Calculated properties

| Formula | Symmetry | Functional | Result |
|---|---|---|---|
| PdPtZn | Cm | DFT (r2SCAN) | (ρλ)_max (worst transport axis) 17.5 ×10⁻¹⁶ Ω m² |
| Lu2PuO6 | Immm | r2SCAN+U | energy above hull (E$_{hull}$) 63 meV/atom; ρ 10.6 g cm⁻³ |
| Sc$_7$Mg$_2$ | P$\bar{3}$1m, trigonal | DFT (r2SCAN) | R(450 nm) 52 %; R(550 nm) 54 %; R(633 nm) 56 %; R(650 nm) 56 % |
| Cu$_{15}$Ga$_4$Si | P4/mmm, tetragonal | DFT (r2SCAN) | imaginary part of the interband dielectric function at 0.5 eV 55; imaginary part of the interband dielectric function at 0.75 eV 30; imaginary part of the interband dielectric function at 1 eV 9.8; imaginary part of the interband dielectric function at 1.25 eV 6.5; imaginary part of the interband dielectric function at 1.5 eV 8.2; imaginary part of the interband dielectric function at 2 eV 12 |
| Y$_{10}$Mg$_3$Ru | P6$_3$/mmc, hexagonal | DFT (r2SCAN) | electron occupation of the 4d subshell per yttrium atom 2.1; mean energy of the filled yttrium 4d states measured from the Fermi level -1.09 eV; electron occupation of the 4d subshell per ruthenium atom 7.6; mean energy of the filled ruthenium 4d states measured from the Fermi level -2.17 eV |
| RbCdNiCl$_6$ | C2, monoclinic | r2SCAN+U+rVV10 shifted to the HSE06 gap | calculated E$_{onset}$ − E$_g$ 0.00 eV; direct absorption edge (α = 10 μm⁻¹) 1.72 eV; α$_{dir}$(589 nm) 14 per μm; ideal PCE at 0.5 μm absorber thickness (direct transitions only) 30.5 % |
| Co$_2$Sb$_3$Te | Pm, monoclinic | DFT (r2SCAN) | interband ε$_2$ averaged over 800–2500 nm 14 |
| Zr$_4$Pt$_2$N | Fd$\bar{3}$m, cubic | DFT (r2SCAN) | avg. Bader charge (Zr) 1.63 e; avg. Bader charge (Pt) -2.32 e; avg. Bader charge (N) -1.89 e |